Calculated properties

Task: estimate the PBE result for ordered Sn0.5Ge0.5O2 (Pmn2_1) (+1% equibiaxial strain in (010)).
Answer: maximum first-shell bond length around germanium 1.997 Å and strain component in the direction normal to (010) -1.196 %

Q: What does PBE+U give for YCoTeO6 (P-31c)?
A: The length of lattice vector a is 5.053 Å and the lattice parameter c is 9.888 Å.

Task: estimate the PET-MAD-S 1.6 (machine-learned potential) result for Na2SrCdSb2 (Pmc2_1) (remark: without LO-TO splitting).
Answer: highest Γ-point phonon frequency 196 cm^-1

Q: What does PET-OMat-S (machine-learned potential) give for ordered Zn0.5Hg0.5S (P3m1)?
A: The elastic constant C44 is 22.30 GPa, the isotropic Poisson ratio (VRH) is 0.321, the v_L (polycrystal) is 3.903 km/s, the v_t (polycrystal) is 2.003 km/s and the Debye characteristic temperature from elastic data is 233.5 K.